Computed values

At the r²SCAN level, Hf<sub>5</sub>CrRu<sub>4</sub> intermetallic in Pmma, orthorhombic shows a magnetic moment of 0.00 μ_B/atom.